{"compound": "(001)-oriented polar orthorhombic ZrO2 (space group Pca2_1) between short-circuited titanium-terminated TiN(111) electrodes", "system": "8 cation planes thick, rock-salt TiN strained to fit the film, abrupt single-domain model, polarization counted from cubic fluorite, with 1/2 O removed and 1/2 F added for each outermost cation at its top interface, polarized toward the top interface", "method": "r2SCAN+rVV10", "remark": "not checked against measurements; includes any change in the interface's reconstruction", "energy change from the stoichiometric interface (relative to O2 and F2 at 0 K, uncorrected) [eV per O replaced]": 0.48}
{"compound": "(001)-oriented polar orthorhombic Hf0.5Zr0.5O2 (space group Pca2_1) between short-circuited oxygen-terminated IrO2(100) electrodes", "system": "8 cation planes thick, ordered alloy, rutile IrO2 strained to fit the film, abrupt single-domain model, polarization counted from cubic fluorite, with 1/2 O removed and 1/2 F added for each outermost cation at its top interface, polarized away from the top interface", "method": "PBEsol with a finer k-mesh on r2SCAN+rVV10 geometries", "remark": "not checked against measurements; the reference film became distorted at an interface; includes any change in the interface's reconstruction", "energy change from the stoichiometric interface (relative to O2 and F2 at 0 K, uncorrected) [eV per O replaced]": -1.12}
{"compound": "a shorted capacitor of polar (Pca21) Hf0.5Zr0.5O2 (001) between Ti-ended TiN(111) electrodes", "system": "8 cation planes thick, ordered alloy, rock-salt TiN strained to fit the film, abrupt single-domain model, polarization counted from cubic fluorite, with 1/2 O removed and 1/2 F added for each outermost cation at its top interface, polarized away from the top interface", "method": "spin-polarized r2SCAN+rVV10 on geometries relaxed without spin", "remark": "not checked against measurements; the film became distorted at an interface; the reference film became distorted at an interface; includes any change in the interface's reconstruction", "energy change from the stoichiometric interface (relative to O2 and F2 at 0 K, uncorrected) [eV per O replaced]": 0.97}